DFT results

| Formula | Symmetry | System | Functional | Result |
|---|---|---|---|---|
| Ti4SiC3 MAX phase | - | (10-13)-oriented surface | GGA-PBEsol | γ_surf 2.98 J/m² |
| LaDyNi3P3O | P4/nmm | - | r²SCAN | K_0 124 GPa |